Calculated properties

[DFT-HSE06] C-for-O substitution with extra F near the interface of a-SiO2 capping a-InGaZnO4 (model 2), 3.7 Å into the amorphous InGaZnO4 from interface 1 (remark: one site in one model; shallow levels aren't counted; includes a wider rearrangement of the stack): stable charge q between the valence and conduction band edges of a-InGaZnO4 = 5 e